Calculated properties

Formula  Symmetry  Case  Method  Remark  Result
TaC (tantalum carbide)  Fm$\bar{3}$m  free-standing (100) slab, 0.45 nm thick,, 2 atomic layers, 300 K, current along [001]  r2SCAN meta-GGA  not checked against measurements  width-normalised ballistic conductance for a chemical potential shift of -0.2 eV 5.21 G₀/nm; width-normalised ballistic conductance for a chemical potential shift of -0.1 eV 5.27 G₀/nm; width-normalised ballistic conductance for a chemical potential shift of +0.1 eV 5.97 G₀/nm; width-normalised ballistic conductance for a chemical potential shift of +0.2 eV 6.02 G₀/nm
GaN(0001) having three Ga–OH and one Ga–H$_{2}$O per four top-layer Ga atoms, with 8.6 Ga–OH per nm² then converted to Ga–Br  -  removal of one surface atom as GaBr3(g), 1.05 nm² cell  r²SCAN+rVV10  not checked against measurements; a rebuilt layer, which a real surface needn't reach; an upper bound; the polar slab has an unscreened field; the starting surface has a lower form  energy cost of removal at the easiest site found, with any ligands abstracted from the surface 3.41 eV
bare Al(111)  -  band of the symmetric C-H stretch of CH3 bonded to N (mixed with the antisymmetric C-H stretch of CH3 bonded to N; 8 modes per cell) at the reacting site after the step Hf(NMe2)4 → Hf(NMe2)3* + NMe2*, 1.1 nm² cell  rev-vdW-DF2  the product may have lower forms  average length of the bonds undergoing the stretching vibration 1.111 angstrom
ferroelectric o-phase (Pca21) ZrO$_{2}$ (001) layer between two grounded Ru (0001) contacts  -  8 cation planes thick, hcp Ru strained to fit the film, abrupt single-domain model, polarization counted from cubic fluorite, polarized from bottom to top, with one O moved from the film's outermost layer into the electrode at the bottom interface, one per 80 Å², neutral cell, planes counted from the interface that the polarization points away from  r²SCAN+rVV10  not checked against measurements; the electrode is strained by up to 5.5%  layer-resolved defect-induced band shift vs. E$_{F}$ (cation layer 7) -0.03 eV; layer-resolved defect-induced band shift vs. E$_{F}$ (cation layer 8) 0.00 eV
MgZnSe$_{2}$ (magnesium zinc selenide)  P$\bar{4}$m2  substitutional platinum on the zinc site, an ordered alloy, with the pure elements as reservoirs  HSE06 hybrid DFT  a hybrid suits this metal reservoir poorly; not checked against measurements  defect formation energy at mid-gap 2.80 eV; stable charge state q at midgap E$_{F}$ 0.00 e; E$_{form}$ at the VBM (q = +1) 2.12 eV; E$_{form}$ at the VBM (q = 0) 2.80 eV; E$_{form}$ at the VBM (q = -1) 4.59 eV; E$_{form}$ at the VBM (q = -2) 7.14 eV
single interstitial Mo atom in a-SrTiO$_{3}$  -  charge 0, mean over cells  r2SCAN meta-GGA  a learned potential made the glass; an electronic state is unsure; a saddle is unconfirmed  Bader charge on the molybdenum (Mo) atom at the migration transition state 0.98 e; net spin moment at the migration saddle point 0.0 μ_B; nearest-neighbor distance of Mo at the transition state of migration 1.87 angstrom; E$_{strain}$ of the glass (transition state of migration) 6.75 eV
gaseous SnF4(NHMe2)  -  name: (dimethylamine)tetrafluorotin  G0W0@ωB97X-D3(BJ)//ωB97X-D3(BJ)  not checked against measurements  binding energy of occupied level 2, counted from the highest, with levels of like energy grouped 13.9 eV; binding energy of occupied level 3, counted from the highest, with levels of like energy grouped 14.2 eV; binding energy of occupied level 4, counted from the highest, with levels of like energy grouped 14.5 eV; binding energy of occupied level 5, counted from the highest, with levels of like energy grouped 14.6 eV; binding energy of occupied level 6, counted from the highest, with levels of like energy grouped 15.0 eV; binding energy of occupied level 7, counted from the highest, with levels of like energy grouped 15.0 eV
substrate-free ultrathin film of anatase-type TiO$_{2}$ (parent space group I41/amd, (101) orientation, 6 cation layers)  -  2×1 cell, bare, doped with 1 Al for Ti and 1 interstitial H per 39 Å² cell, dopants in the outermost cation layer  r²SCAN on r²SCAN+rVV10 geometries  the same calculation in r2SCAN+rVV10 missed its lab check  E$_{seg}$ (referenced to the film center, negative if favorable) -0.409 eV per Al